dangling bond of Ge3≡Ge• type near the Ge(001)/HfO₂ interface, 0.6 Å into the Ge from interface 1, the upper (001) face of Ge against HfO2, total charge 0, reaction: Ge-H → H in one of that atom's back bonds
functional: HSE06
remark: one path at one site in one model; the bonds that change differ from those named; not checked against measurements
energy of the transition state relative to the neutral passivated site alone: 0.50 eV
energy of the final state relative to the neutral passivated site alone: 0.36 eV